First-principles data

- Ti2Nb3Mo4 in P-3m1, No. 164, (21-33) face: r2SCAN meta-GGA work function 3.77 eV
- Co2NbGa in Fm-3m, No. 225, (211) face: r²SCAN+rVV10 work function 4.02 eV
- Hf4ON in P2/m, No. 10, (001) face: r²SCAN+rVV10 work function 4.36 eV
- InV2O5 in Cmcm, (100) surface: r2SCAN meta-GGA work function 4.16 eV
- LiCu2Sn in P6_3/mmc, No. 194, (11-20) face: DFT (PBEsol) work function 4.16 eV
- Ca2MgCu2 in C2/c, No. 15, (11-3) face: r2SCAN meta-GGA work function 3.11 eV
- Zr2Cu2Si3 in Cmcm, No. 63, (010) face: r2SCAN meta-GGA work function 4.43 eV
- Ca2RhZn6 in R-3m, No. 166, (0001) face: r2SCAN meta-GGA work function 2.66 eV
- Y4Mg3Co2 in P2/m, No. 10, (10-1) face: r²SCAN+rVV10 work function 3.47 eV
- TaNi6Ga in P4/mmm, No. 123, (113) face, NM calculation: DFT (PBEsol) work function 4.84 eV
- WB4 in P63/mmc, (10-11) surface: r²SCAN+rVV10 work function 5.18 eV
- Fe5Ni6Ga in Immm, No. 71, (100) face: r2SCAN meta-GGA work function 4.60 eV
- CaHf2Ir3 in P4/mmm, (001) surface: r2SCAN meta-GGA work function 1.90 eV
- HfMoTc in Imma, No. 74, (103) face: r2SCAN meta-GGA work function 4.10 eV
- TiPd2 in I4/mmm, No. 139, (001) face: DFT (PBEsol) work function 4.75 eV
- In2S in R-3m, No. 166, (10-11) face: r²SCAN+rVV10 work function 3.81 eV
- UReB4 in Pbam, No. 55, (110) face: r²SCAN+rVV10 work function 3.37 eV
- Mg4Hg3Sn in P4/mmm, No. 123, (110) face: r2SCAN meta-GGA work function 4.01 eV
- Hf2Pt3 in I4/mmm, No. 139, (114) face: r²SCAN+rVV10 work function 4.07 eV
- Ce3Bi2S in Immm, (103) surface: r2SCAN meta-GGA work function 3.19 eV
- YPt2Si in Pnma, No. 62, (100) face: r2SCAN meta-GGA work function 2.84 eV
- Zr3Ti2Al3 in P6_3/mcm, No. 193, (11-22) face: r2SCAN meta-GGA work function 3.78 eV
- Fe3Rh4Si in R-3m, No. 166, (11-20) face: r2SCAN meta-GGA work function 4.80 eV
- Nb2InC MAX phase, (10-10) face: r2SCAN meta-GGA work function 4.02 eV